Task: estimate the one-shot HSE06 on r²SCAN+rVV10 orbitals and geometries result for a free-standing (-111) film of 5 cation layers cut from monoclinic (P21/c) HfO2 (at -3% biaxial strain, bare) (remark: not checked against measurements; the k-mesh can miss a band edge).
Answer: electron affinity from the bulk CBM, averaged over both surfaces 2.48 eV

Task: estimate the one-shot HSE06 on r²SCAN+rVV10 orbitals and geometries result for a free-standing (110) film of 8 cation layers cut from monoclinic (P21/c) ZrO2 (with 5 H2O taken up on each face per 39 Å² cell) (remark: not checked against measurements; some molecules are loosely bound and turn easily; sensitive to the arrangement of H; the k-mesh can miss a band edge).
Answer: electron affinity from the bulk CBM, averaged over both surfaces 2.18 eV

Q: What does HSE06 on r²SCAN+rVV10 geometries give for an unsupported (001) slab of rutile TiO2 (space group P42/mnm) containing 7 cation layers (before adsorption) (remark: not checked against measurements; the k-mesh can miss a band edge)?
A: The electron affinity from the bulk CBM, averaged over both surfaces is 2.96 eV.

Task: estimate the one-shot HSE06 on r²SCAN+rVV10 orbitals and geometries result for an unsupported 6-cation-layer (100) slab cleaved from ferroelectric o-Hf0.5Zr0.5O2 (Pca21) (2 HF adsorbed for every 26 Å² of each face, alternately stacked Hf and Zr planes, polar direction parallel to c) (remark: not checked against measurements; sensitive to the arrangement of H; the k-mesh can miss a band edge).
Answer: electron affinity of the P+ face measured from the bulk EC 2.54 eV and electron affinity (EA) based on the bulk conduction band edge, on the face with negative polarisation charge 2.72 eV

Q: What does r²SCAN+rVV10 give for a substrate-free film with 7 layers of cations cut parallel to (010) from a theta-phase Al2O3 crystal (C2/m) (pristine surface, indexed using lattice parameters 11.8, 2.9 and 5.6 Å) (remark: not checked against measurements; it may have no barrier to the lower form; only metastable; the k-mesh can miss a band edge)?
A: The electron affinity from the bulk CBM, averaged over both surfaces is 2.65 eV.